Simulation summary

Compound  Symmetry  Case  Method  Computed minimum direct band gap [eV]
AlGaIn₂P₄  P3m1  constrained to the In₂GaAlAs₄ lattice  r²SCAN+D3(BJ)  0.607